Computed values

CH3CHOH adsorbate on Ru(0001) predosed with 1.3 dmpd per square nanometre, 1.59 nm² cell, dmpd: 2,4-dimethylpentadienyl; optB88-vdW//rev-vdW-DF2 (remark: the same calculation in rev-vdW-DF2 missed its lab check on clean surfaces; the clean surface's cell may differ in width); change in adsorption energy from the clean surface (positive if weaker) 0.13 eV
zinc blende GaAs in F-43m, Au_Ga, net spin 3 μB at charge +1 and 2 μB at charge 0; DD-r2SCAN (remark: the spin is unsure; such values missed their lab check); relaxation energy (charge +1, from the geometry of charge 0) 0.12 eV; Huang Rhys factor (charge +1, from the geometry of charge 0) 11; effective phonon energy (charge +1, along the +1/0 configuration coordinate) 11 meV; relaxation energy (charge 0, from the geometry of charge +1) 0.13 eV; Huang Rhys factor (charge 0, from the geometry of charge +1) 11; effective phonon energy (charge 0, along the +1/0 configuration coordinate) 11 meV